First-principles data

Q: What does SevenNet-l3i5 (machine-learned potential) give for a (11-20) slab of BaCu2Ga (R-3m) (6.5 Å thick film)?
A: The E_surf is 0.64 J/m^2.

Task: estimate the LDA result for a 2D sheet of ordered Hf0.5Ti0.5NCl (Pmm2) (1L) (remark: doubtful).
Answer: IP 6.24 eV

Q: What does PBEsol give for Cd2PI (P3m1) (remark: without LO-TO splitting)?
A: The ω_max(Γ) is 300 cm-1.

Q: What does PBEsol give for Ga3N2As (P3m1)?
A: The density of states within about 0.4 eV of the Fermi energy is 0.125 states/eV per atom.

Task: estimate the MACE-MPA-0+D3(BJ) (machine-learned potential) result for a (11-20) slab of CdInAlO4 (R3m) (8.4 Å thick film).
Answer: E_surf 1.12 J/m^2

Task: estimate the PBEsol result for TiW (Cmmm).
Answer: unit cell dimension a 3.141 Å, unit cell dimension b 4.506 Å, lattice parameter c 4.421 Å, density ρ 12.30 g/cm^3, average distance from each atom to its closest neighbor 2.711 Å and minimum nearest-neighbour distance 2.711 Å

Task: estimate the PBEsol result for TiMoN2 (P-3m1).
Answer: density of states within about 0.2 eV of the Fermi energy 0.269 states/eV per atom and ⟨vF⟩ 3.664 10⁵ m/s

Task: estimate the PBEsol result for ordered AlAs0.5Sb0.5 (P3m1) (remark: doubtful: the gap is so narrow that the bands may be inverted).
Answer: average electron effective mass 0.10 m0

In the lab, SiC (P63mc) shows a band gap of 3.26 eV (4H, below 5 K).
Task: estimate the r2SCAN+rVV10 result for 4H-carborundum.
Answer: computed widest band gap in the vicinity of the Fermi level 2.576 eV and computed HOMO-LUMO gap 2.576 eV

Q: What does r2SCAN give for a (110) film of IrV (about 8 Å thick, with Pt for the outermost Ir) (remark: doubtful)?
A: The magnetic moment per atom is 0.27 μB per atom.

Task: estimate the RPBE+D3 result for a 2D sheet of BiSbSe2Te (R3m) (1L).
Answer: electron affinity χ 4.66 eV

Task: estimate the PBEsol result for a neutral Ti antisite on the Co site (site 1 of 3) in MgTiCo6C2 (P4/mmm) (supercell size: 40 atoms).
Answer: density of states within about 0.4 eV of the Fermi energy 0.729 states/eV per atom

Task: estimate the SevenNet-0 (machine-learned potential) result for a (10-10) slab of L11 NiCu (5.1 Å thick film).
Answer: E_surf 1.69 J/m^2

Task: estimate the PET-OMat-S (machine-learned potential) result for a substitutional W impurity at the Ta site (site 1 of 2) in tantalum(III) nitride (TaN) (P63/mmc) (site fraction 1/16).
Answer: energy of substitution 1.38 eV

Q: What does PBEsol give for YAgW2O8 (C2/m)?
A: The mean atomic volume is 12.5 Å³/atom.

Q: What does PBE+D3(BJ) give for a substitutional P impurity at the Se site (3-fold site) in Sc2Se2Te (R3m) (biaxial ε∥ = -1% on (0001), 25% P)?
A: The computed HOMO-LUMO gap is 0.000 eV.